Computed values

Within HISS+SOC, LuNbO$_{4}$(001) (space group C2/m) (6.7 Å thin film) is found to have a theoretical E$_{gap}$ of 5.7 eV.
SrGaN (space group P4/nmm) was studied in PET-OMAD-S (machine-learned potential), where its atomic volume equals 18 Å^3/atom.
Nb$_{2}$S(100) (space group P4/nmm) (6.7 Å thin film) was studied in DFT (LDA) (remark: doubtful: it includes the strain energy of another functional's geometry), where its surface energy equals 2.3 J m⁻².
Within rVV10, $\mathrm{V_{Se}}^{×}$ (site 1 of 4) in Mn$_{3}$Se$_{4}$Te$_{2}$ (space group P3m1) (36-atom simulation cell) is found to have a D(E) averaged from about 0.4 eV below to about 0.4 eV above E$_{F}$ of 0.568 states/eV per atom, a spin polarization near E$_{F}$ of 2.53 %, a total magnetic moment per cell of 37.62 μB and a largest atomic spin magnetic moment of 3.559 μB.
A neutral Zr vacancy in Zr2Sn (space group I4/mcm) (24-atom cell, Zr-rich) was studied in PET-MAD-S 1.6 (machine-learned potential), where its energy of formation equals 3.3 eV.
RuIr$_{3}$(111) (space group Pm-3m) (4.4 Å thin film) was studied in PET-MAD-S 1.6 (machine-learned potential), where its surface energy equals 2.5 J m⁻².
Within PET-OMat-S+D3(BJ) (machine-learned potential), Cl substituting for Ge in pyrite-type GeN2 (space group Pa-3) (1 in 8) is found to have a ΔE$_{sub}$ of 6.8 eV.
Within DFT-r2SCAN, $\mathrm{Ru_{Ag}}$ in fcc Ag (substituted fraction x = 1/27) is found to have a unit cell dimension a of 4.091 Å, an average distance from the dopant site to its 12 nearest neighbors of 2.867 Å and a relative variation of the volume per atom of -0.860 %.
Within DFT-HSE06, $\mathrm{B_{i}}^{×}$ in Zr$_{3}$Pt$_{2}$PdZn$_{3}$ (space group P31m) (27-atom host supercell, chemical potentials taken from the elemental phases) (remark: doubtful: it includes the strain energy of another functional's geometry) is found to have an energy of formation of 1.2 eV.
V$_{2}$MoMn(110) (space group F-43m) (8.3 Å thin film) was studied in DFT-r2SCAN, where its surface energy equals 3.1 J m⁻².
Within rigid-ion Morse (force field), double perovskite MgNd$_{2}$TiO$_{6}$ is found to have an atomic volume of 12 Å^3/atom.
Within HSE06+D3(BJ), a two-dimensional structure of TiMoReS$_{6}$ (space group Cm) (2L) is found to have a theoretical E$_{gap}$ of 0.0 eV.